- Hf2Ge (I4/mcm), Ir substituting for Hf, 1 in 16: DFT-r2SCAN density of electronic states g(E) within roughly 0.4 eV on either side of the Fermi level 0.469 states/eV per atom
- rhombohedral Sc$_2$AsTe (R$\bar{3}$m, no. 166): DFT-PBEsol density of electronic states g(E) within roughly 0.4 eV on either side of the Fermi level 0.440 states/eV per atom
- trigonal Mg$_3$Y$_3$Rh$_2$Zn (P31m, no. 157), Hf$_{Y}$ defect, 1 of 9 replaced: HISS density of electronic states g(E) within roughly 0.4 eV on either side of the Fermi level 0.534 states/eV per atom
- tetragonal Y$_4$Rh$_3$Pd (P4/mmm, no. 123), neutral V$_{Rh}$ defect (site 2 of 3), 32-site supercell: DFT-HSE06 density of electronic states g(E) within roughly 0.4 eV on either side of the Fermi level 0.465 states/eV per atom
- orthorhombic TiSbTe (Immm, no. 71): r²SCAN+rVV10 density of electronic states g(E) within roughly 0.4 eV on either side of the Fermi level 0.259 states/eV per atom
- L12 trinickel aluminide, neutral V$_{Al}$ defect, 32-site supercell: DFT-PBEsol density of electronic states g(E) within roughly 0.4 eV on either side of the Fermi level 1.092 states/eV per atom, spin polarization near E$_F$ -28.47 %, total magnetic moment per cell 7.23 Bohr magnetons, maximum local spin moment 0.366 Bohr magnetons
- orthorhombic BaCa$_2$Au$_2$ (Cmc2$_1$, no. 36), neutral Ca$_{Ba}$ defect, 30-site supercell: DFT-PBEsol density of electronic states g(E) within roughly 0.4 eV on either side of the Fermi level 0.710 states/eV per atom
- La2Rh3AuSb4 (P-4m2): r²SCAN+SOC density of electronic states g(E) within roughly 0.4 eV on either side of the Fermi level 0.464 states/eV per atom